Si(110), with one H on each top Si atom, etch step (*Si)(*SiH)2Si• + CF3I(g) → (*Si)(*SiH)2SiI + CF3(g) (the dangling bond taking I from CF3I), 1.25 nm² cell by HSE06-D3(BJ)//r²SCAN+rVV10 (remark: this method missed its lab check on barriers; a barrierless path may exist; semilocal DFT tends to lower or remove radicals' barriers; the saddle may be that of another motion) => forward barrier from the adsorbed state 0.01 eV, E_TS (relative to separated reactants) -0.32 eV, reverse barrier from the adsorbed products 0.55 eV, ΔE_overall (maximum of later-state minus earlier-state energy, incl. desorption) 0.12 eV
hydroxylated m-HfO₂(001) (7.6 μ-OH per nm²), band of the antisymmetric Hf-O stretch of O bonded to three Hf (mixed with the skeletal bend at Hf bonded to six O; skeletal bend at Hf bonded to seven O; the higher in wavenumber of 2 such; one mode per cell) at the reacting site before the step O-H* + O-HfCl3* → (O)2HfCl2* + HCl (earlier: HfCl4 binds at O-H and loses Cl as HCl; one surface proton had also moved), 1.1 nm² cell by r²SCAN+rVV10 => average interatomic distance in the bonds that stretch 2.096 Å, Cartesian spring constant between the bonded atoms along the internuclear axis 5.5 eV/Å², fraction of the band's vibrational character from the assigned motion 27 %
elementary step Al(N(CH₃)₂)F* → AlF* + N(CH₃)₂* on Al-terminated D0_23 ZrAl₃(110) by optB88-vdW//rev-vdW-DF2 (remark: the same calculation in rev-vdW-DF2 missed its lab check) => transition-state energy relative to the adsorbed reactant 0.89 eV
clean m-ZrO₂(1̄11), C atom (bonded to 2 O, and to O and Zr of the surface) of intact adsorbed CO2, coverage 0.75 per nm² by HSE06 ΔSCF on r²SCAN+rVV10 geometries (remark: its lab check passed, but had no case like this; less sure, as electrons probably drifted into a level that the hole pulls down) => E_B(C 1s) (adsorbate-free surface E_vac = 0, calibrated to one experimental line) 294.86 eV